First-principles data

We ran r2SCAN+rVV10 with HSE06 band edges on the monoclinic YTaO<sub>4</sub>(001)/cubic Cs<sub>2</sub>TeCl<sub>6</sub>(100) heterojunction and found that its valence-band edge of YTaO<sub>4</sub> above that of Cs<sub>2</sub>TeCl<sub>6</sub> is -1.24 eV and its conduction-band edge of YTaO<sub>4</sub> above that of Cs<sub>2</sub>TeCl<sub>6</sub> is 1.20 eV. When the tetragonal CuInSe<sub>2</sub>(110)/cubic SiGe(110) heterojunction is calculated with r2SCAN+rVV10 with HSE06 band edges (remark: not checked against measurements), the valence-band edge of CuInSe<sub>2</sub> above that of SiGe is -0.64 eV and the conduction-band edge of CuInSe<sub>2</sub> above that of SiGe is -0.90 eV. When I-42d CuInS2(110) on I-42d CuAlSe2(110), fit 2 is calculated with r2SCAN+rVV10 with dielectric-dependent hybrid r2SCAN band edges, the valence-band edge of CuInS<sub>2</sub> above that of CuAlSe<sub>2</sub> is 0.12 eV. We ran r2SCAN+rVV10 with HSE06 band edges on the cubic ZnTe(110)/cubic antiperovskite Na<sub>3</sub>OCl(110) heterojunction and found that its valence-band edge of ZnTe above that of Na<sub>3</sub>OCl is 2.00 eV and its conduction-band edge of ZnTe above that of Na<sub>3</sub>OCl is 0.37 eV. When the tetragonal PdSe(100)/α-GaGeTe(0001) heterojunction is calculated with r2SCAN+rVV10 with HSE06 band edges, the valence-band edge of PdSe above that of GaGeTe is -0.43 eV and the conduction-band edge of PdSe above that of GaGeTe is -0.32 eV. When Pca21 HfO2(110) on Fm-3m UN2(110) is calculated with r2SCAN+rVV10 with HSE06 band edges, the valence-band edge of HfO<sub>2</sub> above that of UN<sub>2</sub> is -1.86 eV and the conduction-band edge of HfO<sub>2</sub> above that of UN<sub>2</sub> is 2.83 eV. We ran r2SCAN+rVV10 with HSE06 band edges on the tetragonal AlInP<sub>2</sub>(100) [zincblende (110)]/tetragonal AgInS<sub>2</sub>(110) heterojunction (remark: not checked against measurements) and found that its valence-band edge of AlInP<sub>2</sub> above that of AgInS<sub>2</sub> is 0.36 eV and its conduction-band edge of AlInP<sub>2</sub> above that of AgInS<sub>2</sub> is 1.10 eV. We ran r2SCAN+rVV10 with HSE06 band edges on the B1 NaH(100)/quartz-type AlAsO<sub>4</sub>(01-12) heterojunction and found that its valence-band edge of NaH above that of AlAsO<sub>4</sub> is 2.57 eV and its conduction-band edge of NaH above that of AlAsO<sub>4</sub> is 1.23 eV. We ran r2SCAN+rVV10 with HSE06 band edges on the hexagonal MoS<sub>2</sub>(0001)/tetragonal AgAlSe<sub>2</sub>(103) heterojunction and found that its valence-band edge of MoS<sub>2</sub> above that of AgAlSe<sub>2</sub> is 0.60 eV and its conduction-band edge of MoS<sub>2</sub> above that of AgAlSe<sub>2</sub> is -0.26 eV. When F-43m InP(110) on F-43m InSb(110) is calculated with r2SCAN+rVV10 with HSE06 band edges, the valence-band edge of InP above that of InSb is -0.60 eV and the conduction-band edge of InP above that of InSb is 0.69 eV. When the tetragonal AlInP<sub>2</sub>(112) [zincblende (110)]/tetragonal AlGaAs<sub>2</sub>(112) [zincblende (110)] heterojunction, lattice match 2 is calculated with HSE (remark: not checked against measurements), the valence-band edge of AlInP<sub>2</sub> above that of AlGaAs<sub>2</sub> is -0.39 eV and the conduction-band edge of AlInP<sub>2</sub> above that of AlGaAs<sub>2</sub> is 0.03 eV. We ran r2SCAN+rVV10 with HSE06 band edges on the cubic FeSi(100)/tetragonal Cu<sub>2</sub>HgSiTe<sub>4</sub>(001) heterojunction and found that its valence-band edge of FeSi above that of Cu<sub>2</sub>HgSiTe<sub>4</sub> is -0.26 eV and its conduction-band edge of FeSi above that of Cu<sub>2</sub>HgSiTe<sub>4</sub> is 0.50 eV. We ran r2SCAN+rVV10 with HSE06 band edges on the cubic SrSe(100)/cubic BeS(100) heterojunction and found that its valence-band edge of SrSe above that of BeS is 0.98 eV and its conduction-band edge of SrSe above that of BeS is -0.16 eV. When the orthorhombic Te<sub>2</sub>SO<sub>7</sub>(010)/hexagonal CdSe(10-10) heterojunction is calculated with r2SCAN+rVV10 with HSE06 band edges, the valence-band edge of Te<sub>2</sub>SO<sub>7</sub> above that of CdSe is -3.07 eV and the conduction-band edge of Te<sub>2</sub>SO<sub>7</sub> above that of CdSe is 0.30 eV. When I-42d CdGeAs2(100) on P-4m2 InGaAs2(001) [zincblende (100)], fit 3 is calculated with r2SCAN+rVV10 with dielectric-dependent hybrid r2SCAN band edges (remark: not checked against measurements), the valence-band edge of CdGeAs<sub>2</sub> above that of InGaAs<sub>2</sub> is 0.01 eV and the conduction-band edge of CdGeAs<sub>2</sub> above that of InGaAs<sub>2</sub> is -0.12 eV. When the monoclinic Li<sub>3</sub>TaO<sub>4</sub>(010)/orthorhombic perovskite BaTiO<sub>3</sub>(100) heterojunction is calculated with r2SCAN+rVV10 with HSE06 band edges, the valence-band edge of Li<sub>3</sub>TaO<sub>4</sub> above that of BaTiO<sub>3</sub> is -0.10 eV and the conduction-band edge of Li<sub>3</sub>TaO<sub>4</sub> above that of BaTiO<sub>3</sub> is 2.54 eV.